Computed values

W3RuCN3 (Amm2)
functional: MACE-MPA-0 (machine-learned potential)
formation energy: -0.12 eV atom⁻¹